CoCu2Al (P2/m) was studied in DFT-PBE, where its a-axis length equals 4.069 Å, its b equals 2.841 Å, its unit-cell parameter c equals 4.223 Å, its crystal density equals 7.343 g/cm³, its average nearest-neighbor distance equals 2.481 Å and its conventional-cell β equals 99.35 °.
Fe9Ni2Pt (P4/mmm) (pressurized to 15 GPa) was studied in DFT-PBEsol, where its a-axis length equals 3.813 Å, its unit-cell parameter c equals 8.929 Å, its crystal density equals 10.43 g/cm³, its average nearest-neighbor distance equals 2.393 Å, its shortest Fe–neighbor distance in the first coordination shell equals 2.357 Å and its largest Fe–ligand distance in the first coordination shell equals 3.036 Å.
Within DFT-PBEsol, Ga4PAs2Sb (Cm) is found to have an a-axis length of 13.41 Å, a b of 4.045 Å, a unit-cell parameter c of 7.005 Å, a crystal density of 5.161 g/cm³, an average nearest-neighbor distance of 2.428 Å and a conventional-cell β of 100.1 °.
Within DFT-PBEsol, LaCu2AlO4 (C2/m) (at 2.5 GPa) is found to have an a-axis length of 11.30 Å, a b of 3.240 Å, a unit-cell parameter c of 5.907 Å, a crystal density of 5.537 g/cm³, an average nearest-neighbor distance of 1.884 Å and a shortest Al–neighbor distance in the first coordination shell of 1.857 Å.
Within DFT-PBEsol, HfO8Si2Sn (I-4m2) ((110) biaxial strain, ε = -2%) is found to have an a-axis length of 6.557 Å, a unit-cell parameter c of 5.885 Å, a crystal density of 6.325 g/cm³, an average nearest-neighbor distance of 1.702 Å, a shortest Hf–neighbor distance in the first coordination shell of 2.096 Å and a largest Hf–ligand distance in the first coordination shell of 2.212 Å.
CeOs4P12 (Im-3) was studied in DFT (LDA), where its a-axis length equals 8.008 Å, its crystal density equals 8.230 g/cm³ and its average nearest-neighbor distance equals 2.357 Å. As measured, it has a = 8.063 Å (filled skutterudite, LaFe4P12 type).
ordered Mg0.5Cd0.5S (P3m1) was studied in DFT-PBEsol, where its a-axis length equals 4.076 Å, its unit-cell parameter c equals 6.578 Å, its crystal density equals 3.523 g/cm³ and its average nearest-neighbor distance equals 2.469 Å.
Within DFT-PBE, NbO2 (C2/m) is found to have an a-axis length of 13.27 Å, a b of 3.885 Å, a unit-cell parameter c of 6.863 Å, a crystal density of 5.035 g/cm³, an average nearest-neighbor distance of 1.937 Å and a conventional-cell β of 111.3 °. Experimentally, NbO2 (tetragonal, I41/a) has a density of 5.9 g/cm³ (theoretical density).